{"compound": "clean Mo(110)", "system": "MoO2Cl2 adsorbed on a full inhibitor layer of 1-hexyne (bound by BuCCH → C6H9* + ½ H2; 5.9 per nm²), less one molecule per cell,, A = 1.54 nm², P = 10 Pa", "method": "transition-state theory on optB88-vdW//r2SCAN+rVV10", "remark": "not checked against measurements; it binds more strongly between the inhibitors; with estimated vibrations", "base-10 logarithm of the equilibrium fractional coverage of the intact adsorbate at 400 °C, without reactions": -7.9}
{"compound": "methylated amorphous SiO2 (a model of SiOCH), with 2.8 Si-CH3 and 1.4 OH per nm²", "system": "bis(ethylcyclopentadienyl)ruthenium adsorbed on a full inhibitor layer of tris(dimethylamino)(methyl)silane (bound by SiMe(NMe2)3 + H* → SiC5H15N2* + C2H7N; 0.7 per nm²), 1.45 nm² cell, gas at 10 Pa", "method": "transition-state theory on r2SCAN+rVV10", "remark": "not checked against measurements; one patch of a glass that a learned potential made; the slab may have a lower form; with estimated vibrations", "base-10 logarithm of the equilibrium fractional coverage of the intact adsorbate at 250 °C, without reactions": -8.4}
{"compound": "clean Cu(111)", "system": "RuO4 adsorbed on a full inhibitor layer of diethyl sulfide (bound by Et2S → C4H9S* + ½ H2; 2.7 per nm²), A = 1.48 nm², P = 10 Pa", "method": "transition-state theory on r2SCAN+rVV10", "remark": "not checked against measurements; the inhibitors move aside, over an unknown barrier; with estimated vibrations", "base-10 logarithm of the equilibrium fractional coverage of the intact adsorbate at 250 °C, without reactions": 0.0}
{"compound": "amorphous Si3N4 with 4.3 NH2 and 4.3 NH per nm²", "system": "bis(ethylcyclopentadienyl)ruthenium adsorbed on a full inhibitor layer of hexafluoroacetylacetone (enol) (bound by Hhfac + NH2* → C5HO2F6* + NH3; 1.7 per nm²), 1.16 nm² cell, gas at 10 Pa", "method": "transition-state theory on HSE06-D3(BJ)//r2SCAN+rVV10", "remark": "not checked against measurements; one patch of a glass that a learned potential made; the slab has a lower form; with estimated vibrations", "base-10 logarithm of the equilibrium fractional coverage of the intact adsorbate at 250 °C, without reactions": -9.6}
{"compound": "Ru(0001) with 1 ML of H in fcc hollow sites", "system": "H2 adsorbed, A = 1.01 nm², P = 10 Pa", "method": "transition-state theory on rev-vdW-DF2//r2SCAN+rVV10", "remark": "not checked against measurements", "base-10 logarithm of the equilibrium fractional coverage of the intact adsorbate at 250 °C, without reactions": -6.4}
{"compound": "clean W(110)", "system": "MoCl5 adsorbed on a full inhibitor layer of acetic acid (bound by AcOH → C2H3O2* + ½ H2; 7.4 per nm²), A = 1.48 nm², P = 10 Pa", "method": "transition-state theory on optB88-vdW//r2SCAN+rVV10", "remark": "not checked against measurements; each molecule is taken to wait as the bound ion; the adsorbed precursor is ionized, so this holds only at about one per cell; with estimated vibrations", "base-10 logarithm of the equilibrium fractional coverage of the intact adsorbate at 400 °C, without reactions": -1.3}
{"compound": "amorphous HfO2 with 6.7 OH/nm²", "system": "tetrakis(dimethylamido)hafnium adsorbed on a full inhibitor layer of pyrrole (bound by pyrrole + OH* → C4H4N* + H2O; 3.3 per nm²), less one molecule per cell,, A = 1.19 nm², P = 10 Pa", "method": "transition-state theory on ωB97M-V//r2SCAN+rVV10", "remark": "not checked against measurements; one patch of a glass that a learned potential made; with estimated vibrations", "base-10 logarithm of the equilibrium fractional coverage of the intact adsorbate at 250 °C, without reactions": -2.9}
{"compound": "F-terminated TiN(111) (a full F monolayer on the sites of the next N layer)", "system": "HfCl4 adsorbed, A = 0.93 nm², P = 10 Pa", "method": "transition-state theory on r2SCAN+rVV10", "remark": "not checked against measurements", "base-10 logarithm of the equilibrium fractional coverage of the intact adsorbate at 250 °C, without reactions": -8.9}